r2SCAN+rVV10 run on polar Pca2₁ phase of HfO2 with 6.25 cat.% Ba and 12.5 cat.% Nb, unstressed, one Hf26Nb4Ba2O64 SQS, uniform polarization inversion, polar → tetragonal → reversed polar (remark: not checked against measurements) finished: ΔEsw (switching barrier) = 51.9 meV per formula unit, total energy change on polarization reversal with the dopant configuration frozen = -21.4 meV per formula unit, ½ΔP on switching, c-axis component = 53.8 μC cm⁻²